First-principles data

When Pt₇NiGe₃Si₅ (No. 6) (+2.4% biaxial strain in the (001) plane, other dimensions held) is calculated with r2SCAN, the mean density of states in a window of roughly ±0.4 eV centred on E_F is 0.267 states/eV per atom.
When W₂MoReS₈ (No. 8) (+1% biaxial strain in the (100) plane) is calculated with PBE+D3(BJ), the mean density of states in a window of roughly ±0.4 eV centred on E_F is 0.238 states/eV per atom, the total energy per atom referenced to zero strain is 2.360 meV atom⁻¹ and the average in-plane stress (σ_xx + σ_yy)/2 (tensile > 0) is 2.308 GPa.
We ran PBEsol on Sn3Hf3P5N3 (P-6) (on the lattice of Sn3Ge3P5N3) and found that its mean density of states in a window of roughly ±0.4 eV centred on E_F is 0.230 states/eV per atom.
We ran PBE+D3(BJ) on TaPt3S6Se2 (P2/m) (+2% biaxial strain in the (100) plane) (remark: doubtful: the average over energy may be far from the value at the Fermi level itself, and can even change the other way) and found that its mean density of states in a window of roughly ±0.4 eV centred on E_F is 0.344 states/eV per atom.